First-principles data

Formula; Symmetry; Method; Crystallographic density Dx [g/cm³]; Formation energy ΔEcp relative to the most competing phases [meV atom⁻¹]; E_coh per atom [eV/atom]; Density of states at the Fermi level [per eV per atom]
EuIn2Ga8HfF36; C2; DFT-r2SCAN; 4.79; 52; 4.46; 0.15